Calculated properties

* Li8Hg2In (space group No. 166): r2SCAN R(450 nm) 34 %, R(550 nm) 86 %, R(633 nm) 87 %, R(650 nm) 87 %